Simulation summary

Q: What does r2SCAN on r2SCAN+rVV10 geometries give for a free-standing α-Al2O3(0001) slab (corundum, R-3c) with 7 cation layers (indexed on a 4.8 × 4.8 × 13.0 Å cell, 2×2 cell, bare, doped with 1 Y for Al per 78 Å² cell, dopants in the outermost cation layer) (remark: the same calculation in r2SCAN+rVV10 missed its lab check)?
A: The E_seg (vs. film center, negative = favorable) is -2.133 eV per Y.

Task: estimate the LDA on r2SCAN+rVV10 geometries result for a freestanding Hf0.5Zr0.5O2 membrane with (001) faces and 6 cation layers, derived from the polar oIII polymorph (Pca2_1) (polar axis c, Hf and Zr in alternate planes, 1×2 cell, with 2 × (OH⁻ added on the positive face and H⁺ added on the negative face), doped with 2 Y for Hf and 1 O vacancy per 53 Å² cell, dopants in the outermost cation layer at the polarization's positive face) (remark: the same calculation in r2SCAN+rVV10 missed its lab check; includes a lasting rearrangement of the host; the doped film is only metastable with the dopants in the middle; includes a lasting rearrangement of the host with the dopants in the middle).
Answer: E_seg (vs. film center, negative = favorable) -0.200 eV per Y